First-principles data

Within HSE06 on r2SCAN geometries, Ca_i in amorphous Si4O5N2 (mean of per-cell minimum-energy sites) (remark: not checked against measurements; a learned potential made the glass) is found to have a transition level (2+/0) above E_v of 2.70 eV.
Within rev-vdW-DF2, Ti3O (space group P-31c) (remark: not checked against measurements) is found to have a harmonic-phonon reaction enthalpy for formation from solid Ti and O2 gas (298 K, 1 bar) of -1.492 eV/atom.
Within LAK on r2SCAN geometries, a Ga atom (bonded to 4 O; 3.42 Å from the defect) at an O vacancy holding two H (charge 0; as two H on metals; the missing O was bonded to 2 In and 1 Ga; nearest metals Ga at 1.9 Å, In at 2.0 Å, In at 2.5 Å, Zn at 3.1 Å and Ga at 3.4 Å) in amorphous InGaZnO4 quenched at 3 K/ps (remark: such values missed their lab check; a learned potential made the glass; the sign means little, as η is near 1) is found to have a ⁷¹Ga quadrupolar coupling constant C_Q of -16.8 MHz.
a Si dangling bond (backed by three Si) near the interface of Al2O3 on Si(001) (0.5 Å into the Si from interface 2, the lower (001) face of Si against Al2O3, total charge 0, reaction: Si-H → bare Si + H in a nearby bond) was studied in DFT (r2SCAN) (remark: one path at one site in one model; only H's modes are counted; the same calculation in HSE06 missed its lab check), where its ZPE correction to E_a,fwd with ordinary hydrogen (protium) equals -0.059 eV, its zero-point correction to the forward migration or reaction barrier for ²H equals -0.042 eV, its ΔZPE‡_rev (H) equals -0.062 eV, its zero-point shift of the backward barrier, ²H equals -0.044 eV, its ZPE(final state) − ZPE(initial state), H isotope equals 0.003 eV and its zero-point energy contribution to ΔE of reaction, with deuterium equals 0.002 eV.
HCl adsorbed on AlN(0001), with three F for every four top Al atoms (coverage 1.00 per nm², intact) was studied in HSE06-D3//r2SCAN+rVV10 (remark: not checked against measurements; the slab has an unscreened polarization field; at best metastable, as a reacted form is lower in r2SCAN+rVV10; a bond of the surface opens), where its energy of adsorption, negative when adsorption is favorable equals -1.19 eV.
Within PBEsol ΔSCF on r2SCAN+rVV10 geometries, an O atom (in CO; bonded to C, and to Ti of the surface) of reacted CoCp(CO)2 (split into C5H5Co (on Si and Ti), CO (on Ti) and CO (on Si and Ti)) on clean C54-TiSi2(001) slab (adsorption density 0.64 nm⁻²) (remark: not checked against measurements; the thin slab distorts; the surface is metastable, as it has a lower form; other products may be lower) is found to have a core-level O 1s binding-energy shift (relative to O bonded to C in gaseous CoCp(CO)2, after adding the adsorbate-free surface's work function) of -4.48 eV.
An O atom (bonded to 1 In and 2 Ga; to 1 In and 3 Ga without the defect; 2.75 Å from the defect) at an O vacancy holding one H (charge -1; as H on metal; the missing O was bonded to 3 In and 1 Ga; nearest metals In at 2.0 Å, Ga at 2.1 Å, In at 2.2 Å, In at 2.4 Å and Ga at 3.2 Å) in amorphous In-Ga mixed oxide with a molar In-to-Ga ratio of 1:1 was studied in HSE06 on r2SCAN geometries (remark: such values missed their lab check; a learned potential made the glass; it may ionize in a larger cell; metals trap two of the electrons, and in HSE06 such forms are almost never as stable as charge +1), where its ¹⁷O quadrupole coupling constant (C_Q) equals 3.41 MHz.
The (B_{Ge}–Sn_{Ge}) defect complex in diamond-cubic Ge (space group Fd-3m) (at the measured lattice, charge -1, C3v symmetry, local vibrational mode: the 2nd highest of 2, mainly a stretch of Sn-B) was studied in DFT (r2SCAN), where its harmonic frequency equals 538 cm⁻¹, its vibrational wavenumber in the harmonic approximation using a cell with 64 sites and a single k point equals 507 cm⁻¹ and its harmonic wavenumber ν̃ after ¹¹B → ¹⁰B isotope substitution of the defect boron atom equals 563 cm⁻¹.
Within RPBE//r2SCAN+rVV10, the reaction O-Zr(C5H5)(NMe2)2* + O3 → O-Zr(NMe2)2(C5H5O3)* (oxidant's insertion; following O-H* + ZrCp(NMe2)3 → O-Zr(C5H5)(NMe2)2* + HNMe2; the grafted Zr is bonded to one O of the surface) on hydroxylated (101) surface of α-cristobalite SiO2, 4.9 OH nm⁻², all single silanols (1.63 nm² surface cell) (remark: not checked against measurements; one determinant describes ozone poorly) is found to have a transition-state energy relative to the separated reactants of 0.40 eV and a ΔE‡_rev of 0.39 eV.
aqueous [Cu(CO3)(H2O)2]⁻ (T-shaped, singlet, ligand bound by 1 O; ligand, in any protonation state: carbonate) was studied in ωB97M-V/SMD//B3LYP-D4 with no outer waters, where its HOMO energy equals -8.321 eV, its LUMO energy (may be a diffuse state) equals 0.650 eV, its solvation energy from a continuum solvent model equals -421.1 kJ/mol and its μ (center-of-mass origin) equals 21.16 D.
the post-reaction complex for the gas-phase ligand metathesis TiCl4 + AlI3 → TiCl3I + AlClI2 (calculated as a singlet) was studied in ωB97X-D3(BJ), where its Ti–Cl distance (bond broken in the reaction) equals 2.47 Å, its bond order (Mayer) of the Ti–Cl bond broken on going from reactants to products equals 0.61, its Al–I distance (bond broken in the reaction) equals 4.33 Å, its bond order (Mayer) of the Al–I bond broken on going from reactants to products equals 0.00, its distance between the Ti and I atoms that become bonded in the reaction equals 2.47 Å and its Mayer bond order of the new Ti–I bond made by the reaction equals 1.46.
the 2D heterojunction of monolayer GaS and polar α-In2Se3-structured monolayer Ga2S3 (1×1/1×1 interface, polar sheet strained to commensurability, its P toward GaS, contact on its CN = 4 side) was studied in r2SCAN+rVV10 (remark: not checked against measurements), where its valence band edge position E_V relative to E_vac above the slab (at 0.31 of the path from Γ to M) equals -5.528 eV, its contribution of layer 1 from the bottom to the valence band maximum equals 100 %, its contribution of layer 2 from the bottom to the valence band maximum equals 0.00 %, its vacuum-aligned CBM at M (top-side vacuum reference) equals -3.752 eV, its fraction of the CBM probability density in layer 1 from the bottom equals 11 % and its fraction of the CBM probability density in layer 2 from the bottom equals 89 %.
Within HISS, V_O near the m-HfO2(001)/a-SiO2 interface (5.9 Å into the monoclinic HfO2 from interface 1, total charge 0, reaction: among the atoms of the O vacancy + H2, a step that breaks Hf-H, Hf-H and Hf-H and forms Hf-H and Hf-H) (remark: one path at one site in one model; not checked against measurements) is found to have an initial-state energy relative to the isolated neutral site and gas-phase H2 of -0.96 eV and an energy of the final state with respect to the neutral site plus free H2 of -0.84 eV.
Sn at the Cu(111)‖3C-SiC(111) coincidence interface, SiC being Si-terminated (1 solute per 0.72 nm², 13:9 surface unit cell match, twist angle 13.9°, SiC strain -1.4% and -1.4%) was studied in DFT (PBEsol) (remark: the same calculation in r2SCAN missed its lab check; an idealized interface, with no sites tried inside the SiC; the conductor would break within itself first), where its Rice-Wang embrittlement energy per solute atom, signed negative for embrittlers and positive for cohesion enhancers, solute ending up on the Cu fracture surface equals -1.23 eV.
A C atom (in C6H18N3Si; bonded to 3 H and N; one of 6 alike) of reacted SiH(NMe2)3 (split into C6H18N3Si (on Ru) and H (on Ru)) on clean (110) surface of RuAl (adsorption density 1.00 nm⁻²) was studied in r2SCAN ΔSCF on r2SCAN+rVV10 geometries (remark: its lab check passed, but had no case like this; other products may be lower; the hole is probably overscreened in this small cell; a charge-transfer final state, so the main line may lie higher), where its C 1s core-level binding energy relative to E_F (calibrated against one experimental peak) equals 285.86 eV.
Within DD-r2SCAN, Ga_{i} in beta-Ga2O3 (space group C2/m) (total spin moment of 1 μB in the +2 charge state and 0 μB in the +1 charge state) (remark: one charge is never the lowest (negative U)) is found to have a mass-weighted lattice relaxation ΔQ between the +2 and +1 charge states of 2.85 amu^½ Å and a maximum atomic displacement between charge states +2 and +1 of 0.23 Å.
Cu_{Si} in zinc-blende Si0.5Ge0.5 (an ordered alloy, charge -2, spin 1/2, about Cs symmetry, nucleus: Ge with 1 Cu at 2.36 Å and 3 Si at 2.38 to 2.41 Å, with the most spin) was studied in hybrid DFT (HSE06) (remark: the isotropic part lacks core polarization), where its isotropic ⁷³Ge hyperfine constant equals -99.7 MHz and its ⁷³Ge axial hyperfine parameter b (defined by A∥ = a + 2b) equals -11.0 MHz.
gaseous MoCl3(PMe3) (name: trichloro(trimethylphosphine)molybdenum) was studied in r2SCAN-D4//ωB97X-D3(BJ) (remark: not checked against measurements), where its vertical detachment energy of the anion equals 2.79 eV.
Within r2SCAN+rVV10, the reaction Hf* + PMe3(g) → Hf(PMe3)* at a top Hf atom (originally bonded to already come out onto the surface, 6.3 Å from its site, and has 6 F) on F-terminated m-HfO2(-111) (18.3 F nm⁻²) (rebuilt surface geometry, in-plane cell area 1.31 nm²) (remark: not checked against measurements; a state may be metastable; the surface has many rebuilt forms, and lower ones may exist; the surface is metastable, as it has a lower form) is found to have an energy change on ligand uptake of -1.79 eV.
Within ωB97M-V/SMD//B3LYP-D4, the reaction of SiF3-OPO(OH)2 (phosphosilicate glass model cluster) with OH⁻ in water to break the Si–O bond (explicit solvation by 3 further H2O, 1 mol dm⁻³ etchant, by an associative mechanism) (remark: this method missed its lab check; the change with temperature is unreliable) is found to have an activation free energy at 80 °C (largest rise from the reactants or any earlier minimum) of 28.5 kJ/mol and a lg(k/s⁻¹) per bond from Eyring theory at 80 °C and c(etchant) = 1 mol/L of 8.7.
nitrogen substituting for oxygen in amorphous indium zinc oxide with In:Zn = 1:1 (on a threefold-coordinated O site with In neighbors at 2.08, 2.12 and 2.15 Å in the pristine host) was studied in DFT (r2SCAN) (remark: a learned potential made the glass; not checked against measurements, and a related check on crystals missed; one site in one model; may include the glass's own relaxation; includes a lasting rearrangement of the glass), where its transition level (+/−) above E_v equals 0.23 eV.
one Ru atom incorporated in the a-SiC:H network with 42% H (mean of per-cell minimum-energy sites) was studied in r2SCAN+rVV10 on r2SCAN geometries (remark: not checked against measurements; the glass is a bond-switching model), where its donor level (+/0) above E_v equals 0.06 eV and its acceptor level (0/−) above E_v equals 2.18 eV.
Within DFT (r2SCAN), interstitial germanium diffusion in α-Al2O3 (space group R-3c) (path: the lowest for long-range travel within one plane, charge 0) (remark: a rival form or path lies close; not checked against measurements) is found to have an activation energy for migration under hydrostatic strain, volume change -1.5% of 2.164 eV, an activation energy for migration under hydrostatic strain, volume change +1.5% of 1.888 eV, a migration energy at -2% biaxial strain in the (001) plane of 2.260 eV, a migration energy at +2% biaxial strain in the (001) plane of 1.597 eV, a migration energy at -1% strain under uniaxial stress along [100], most favorable orientation of 1.940 eV and a migration energy at +1% strain under uniaxial stress along [100], most favorable orientation of 1.842 eV.
In-doped wurtzite GaN with In on 8.33% of cation sites ((0001) thin film under +2% biaxial strain, one quasirandom Ga44In4N48 supercell, monodomain state) was studied in DFT (r2SCAN) (remark: not checked against measurements), where its elastic stiffness coefficient c11 (Voigt notation) equals 311 GPa, its elastic stiffness coefficient c12 (Voigt notation) equals 101 GPa, its elastic stiffness coefficient c13 (Voigt notation) equals 87 GPa, its elastic stiffness coefficient c33 (Voigt notation) equals 338 GPa and its elastic stiffness coefficient c44 (Voigt notation) equals 95 GPa.